Computed values

Formula	Space group	Functional	Mean electron effective mass [m_e]
Ag4Al3GaSe4Te4	C2	GGA-PBE	0.10